DFT results

## wurtzite GaN in P6₃mc, Fe–Zn defect pair (Fe(Ga)–Zn(Ga)), charge -1, spin 5/2, about Cs symmetry, nucleus: Ga with 4 N at 1.94 to 1.95 Å, 3.19 Å from the atom with the most spin
hybrid DFT (HSE06) results
remark: the isotropic part lacks core polarization
isotropic hf interaction constant a of ⁶⁹Ga: 6.06 MHz
anisotropic part (A∥ − a_iso)/2 of the ⁶⁹Ga hyperfine interaction: 0.89 MHz